{"formula": "orthorhombic BaZnSiS4", "sg": "Fdd2", "xc": "r2SCAN+rVV10", "energy above hull (E_hull) [meV/atom]": 3, "cohesive energy of the solid [eV/atom]": 4.41, "density [g/cm³]": 3.47}